First-principles data

crystal; space group; functional; result
Cu3F12K4Li; Im-3m, No. 229; r²SCAN; "electron effective mass for density of states calculations 1.2 m₀; effective DOS Nc (T = 300 K) 3.2e+19 per cm³; energy distance to the next-lowest conduction band with the same spin orientation 0.40 eV; hole eff. mass 0.73 m₀; hole DOS effective mass 4.0 m₀; valence-band effective DOS at 300 K 2e+20 per cm³"
C16H16ClN3O4; P-1; r2SCAN+rVV10; "electron effective mass for density of states calculations 11 m₀; effective DOS Nc (T = 300 K) 9.4e+20 per cm³; energy difference between the first and second conduction bands 0.08 eV; hole eff. mass 32 m₀; hole DOS effective mass 12 m₀; valence-band effective DOS at 300 K 1.1e+21 per cm³"
ClFGe; P1, No. 1; r2SCAN+rVV10; "electron effective mass for density of states calculations 5.4 m₀; effective DOS Nc (T = 300 K) 3.2e+20 per cm³; energy difference between the first and second conduction bands 0.21 eV; hole eff. mass 2.5 m₀; hole DOS effective mass 6.1 m₀; valence-band effective DOS at 300 K 3.8e+20 per cm³"
CaZnSbF; P4/nmm; r²SCAN; "electron effective mass for density of states calculations 0.39 m₀; effective DOS Nc (T = 300 K) 6e+18 per cm³; energy difference between the first and second conduction bands 1.10 eV; hole eff. mass 0.39 m₀; hole DOS effective mass 5.2 m₀; valence-band effective DOS at 300 K 3e+20 per cm³"
Cs4Zn2PbGe; Amm2; r²SCAN; "electron effective mass for density of states calculations 0.32 m₀; effective DOS Nc (T = 300 K) 4.6e+18 per cm³; energy difference between the first and second conduction bands 0.29 eV; hole eff. mass 1.2 m₀; hole DOS effective mass 1.2 m₀; valence-band effective DOS at 300 K 3.4e+19 per cm³"
Ba2O6PdPu; Fm-3m, No. 225; r²SCAN; "electron effective mass for density of states calculations 3.0 m₀; effective DOS Nc (T = 300 K) 1.3e+20 per cm³; energy distance to the next-lowest conduction band with the same spin orientation 0.64 eV; hole eff. mass 0.66 m₀; hole DOS effective mass 1.3 m₀; valence-band effective DOS at 300 K 3.6e+19 per cm³"
rhombohedral neodymium oxyfluoride; -; r²SCAN; "electron effective mass for density of states calculations 4.7 m₀; effective DOS Nc (T = 300 K) 2.6e+20 per cm³; energy difference between the first and second conduction bands 1.43 eV; hole eff. mass 2.6 m₀; hole DOS effective mass 7.9 m₀; valence-band effective DOS at 300 K 5.6e+20 per cm³"
AsCl6CuRb; C2, No. 5; r2SCAN+rVV10; "electron effective mass for density of states calculations 6.3 m₀; effective DOS Nc (T = 300 K) 3.9e+20 per cm³; energy distance to the next-lowest conduction band with the same spin orientation 2.72 eV; separation between Ec↑ and Ec↓ 2.78 eV; hole eff. mass 13 m₀; hole DOS effective mass 9.5 m₀"
La3NpS8Tl4; R-3m, No. 166; r2SCAN+rVV10; "electron effective mass for density of states calculations 1.9 m₀; effective DOS Nc (T = 300 K) 6.6e+19 per cm³; energy distance to the next-lowest conduction band with the same spin orientation 0.05 eV; hole eff. mass 3.8 m₀; hole DOS effective mass 6.2 m₀; valence-band effective DOS at 300 K 3.8e+20 per cm³"
BaS2SeZr; P4/mmm, No. 123; r2SCAN+rVV10; "electron effective mass for density of states calculations 0.79 m₀; effective DOS Nc (T = 300 K) 1.8e+19 per cm³; energy difference between the first and second conduction bands 0.00 eV; hole eff. mass 0.83 m₀; hole DOS effective mass 1.6 m₀; valence-band effective DOS at 300 K 5.3e+19 per cm³"
C3H6AuIN2S; P21/c; r2SCAN+rVV10; "electron effective mass for density of states calculations 8.8 m₀; effective DOS Nc (T = 300 K) 6.6e+20 per cm³; energy difference between the first and second conduction bands 0.00 eV; hole eff. mass 0.73 m₀; hole DOS effective mass 1.6 m₀; valence-band effective DOS at 300 K 5.1e+19 per cm³"
Br8Fe2HgRb; P-1, No. 2; r2SCAN+U+rVV10; "electron effective mass for density of states calculations 12 m₀; effective DOS Nc (T = 300 K) 1e+21 per cm³; energy distance to the next-lowest conduction band with the same spin orientation 0.01 eV; hole eff. mass 33 m₀; hole DOS effective mass 12 m₀; valence-band effective DOS at 300 K 1.1e+21 per cm³"
CaO5TeZn; C2/c, No. 15; r²SCAN; "electron effective mass for density of states calculations 0.38 m₀; effective DOS Nc (T = 300 K) 5.9e+18 per cm³; energy difference between the first and second conduction bands 2.38 eV; hole eff. mass 2.6 m₀; hole DOS effective mass 5.2 m₀; valence-band effective DOS at 300 K 3e+20 per cm³"
TlErSnCl6; P312; r2SCAN+rVV10; "electron effective mass for density of states calculations 2.9 m₀; effective DOS Nc (T = 300 K) 1.2e+20 per cm³; energy difference between the first and second conduction bands 0.11 eV; hole eff. mass 4.1 m₀; hole DOS effective mass 3.7 m₀; valence-band effective DOS at 300 K 1.8e+20 per cm³"
Ba2CuO6Pu; I4/m, No. 87; r²SCAN; "electron effective mass for density of states calculations 19 m₀; effective DOS Nc (T = 300 K) 2e+21 per cm³; energy distance to the next-lowest conduction band with the same spin orientation 0.34 eV; hole eff. mass 16 m₀; hole DOS effective mass 16 m₀; valence-band effective DOS at 300 K 1.7e+21 per cm³"
RbCeCr2O8; C2/m; r2SCAN+U; "electron effective mass for density of states calculations 1.5 m₀; effective DOS Nc (T = 300 K) 4.4e+19 per cm³; energy distance to the next-lowest conduction band with the same spin orientation 0.08 eV; separation between Ec↑ and Ec↓ 0.16 eV; hole eff. mass 7.4 m₀; hole DOS effective mass 8.8 m₀"
aluminum trifluoride (AlF3); P4/nmm, No. 129; r²SCAN; "electron effective mass for density of states calculations 0.57 m₀; effective DOS Nc (T = 300 K) 1.1e+19 per cm³; energy difference between the first and second conduction bands 1.34 eV; hole eff. mass 5.0 m₀; hole DOS effective mass 4.6 m₀; valence-band effective DOS at 300 K 2.5e+20 per cm³"
γ-chlorpropamide (C10H13ClN2O3S); -; r2SCAN+rVV10; "electron effective mass for density of states calculations 5.3 m₀; effective DOS Nc (T = 300 K) 3e+20 per cm³; energy difference between the first and second conduction bands 0.00 eV; hole eff. mass 5.1 m₀; hole DOS effective mass 6.2 m₀; valence-band effective DOS at 300 K 3.9e+20 per cm³"
C10H8O6Zn; C2/c, No. 15; r2SCAN+rVV10; "electron effective mass for density of states calculations 10 m₀; effective DOS Nc (T = 300 K) 8.4e+20 per cm³; energy difference between the first and second conduction bands 0.00 eV; hole eff. mass 11 m₀; hole DOS effective mass 11 m₀; valence-band effective DOS at 300 K 9.7e+20 per cm³"
ordered K0.5Na0.5MnCl3; C2/c, No. 15; r2SCAN+U+rVV10; "electron effective mass for density of states calculations 0.60 m₀; effective DOS Nc (T = 300 K) 1.2e+19 per cm³; energy distance to the next-lowest conduction band with the same spin orientation 0.27 eV; hole eff. mass 18 m₀; hole DOS effective mass 12 m₀; valence-band effective DOS at 300 K 1e+21 per cm³"
BaGe3NaNdO9; P2_12_12_1, No. 19; r²SCAN; "electron effective mass for density of states calculations 0.45 m₀; effective DOS Nc (T = 300 K) 7.5e+18 per cm³; energy difference between the first and second conduction bands 0.75 eV; hole eff. mass 21 m₀; hole DOS effective mass 14 m₀; valence-band effective DOS at 300 K 1.3e+21 per cm³"
MnRb2S2; Ibam, No. 72; r2SCAN+rVV10; "electron effective mass for density of states calculations 0.41 m₀; effective DOS Nc (T = 300 K) 6.5e+18 per cm³; energy distance to the next-lowest conduction band with the same spin orientation 0.43 eV; hole eff. mass 7.3 m₀; hole DOS effective mass 9.9 m₀; valence-band effective DOS at 300 K 7.8e+20 per cm³"
Ra2Sb2Zn; Ibam, No. 72; r2SCAN+rVV10; "electron effective mass for density of states calculations 1.1 m₀; effective DOS Nc (T = 300 K) 2.7e+19 per cm³; energy difference between the first and second conduction bands 0.16 eV; hole eff. mass 0.59 m₀; hole DOS effective mass 2.5 m₀; valence-band effective DOS at 300 K 1e+20 per cm³"
Er3F5O2; Pnma, No. 62; r²SCAN; "electron effective mass for density of states calculations 0.55 m₀; effective DOS Nc (T = 300 K) 1e+19 per cm³; energy difference between the first and second conduction bands 0.30 eV; hole eff. mass 2.4 m₀; hole DOS effective mass 6.2 m₀; valence-band effective DOS at 300 K 3.9e+20 per cm³"